First-principles data

Formula & Space group & System & observed & Theory & Result \\
\hline
SrIn$_{14}$TcO$_{24}$ & No. 2 & - & - & r2SCAN & crystal density 6.82 g/cm^3; energy above the convex hull of competing phases 41 meV/atom; atomisation energy per atom 4.63 eV atom⁻¹ \\
tetragonal BaC$_{2}$ & - & - & density 3.895 g/cm³ (tetragonal, X-ray) & r2SCAN & crystal density 3.86 g/cm^3; energy above the convex hull of competing phases 51 meV/atom; atomisation energy per atom 5.84 eV atom⁻¹ \\
Nb5Te4 & I4/m & no spin & - & r2SCAN & crystal density 8.10 g/cm^3; atomisation energy per atom 5.03 eV atom⁻¹; DOS(E$_{F}$) 0.574 per eV per atom \\
PbPtTeO$_{6}$ & No. 163 & - & - & r2SCAN & crystal density 8.02 g/cm^3; energy above the convex hull of competing phases -38 meV/atom; atomisation energy per atom 4.13 eV atom⁻¹ \\